Calculated properties

According to DFT-LDA, CuAl3 (I4/mmm) has an average DOS within approximately ±0.4 eV of the Fermi level of 0.365 states/eV per atom.